r2SCAN meta-GGA gives orthorhombic CuScSe3Sr [Cmcm] a convex hull distance ΔE_hull of 0.0 meV atom⁻¹, a cohesive energy (E_coh) of 4.58 eV per atom and a density ρ of 5.27 g/cm³. r²SCAN+rVV10 predicts that trigonal MoSe4Te4W3 [P3m1] has a W 5d PDOS per atom integrated over occupied states of 5.1, an occupied W 5d band center relative to the valence band maximum of -2.79 eV, a Mo 4d PDOS per atom integrated over occupied states of 5.2, an occupied Mo 4d band center relative to the valence band maximum of -3.32 eV, a Te 5s PDOS per atom integrated over occupied states of 1.8 and an occupied Te 5s band center relative to the valence band maximum of -11.43 eV. r2SCAN meta-GGA predicts that hexagonal Zn3Zr [P63/mmc] has a worst-axis resistivity scaling figure of merit ρ0 × λ of 15.8 ×10⁻¹⁶ Ω m². r2SCAN meta-GGA gives monoclinic GaSn2 [C2/m] a calculated band-gap energy of 0.00 eV.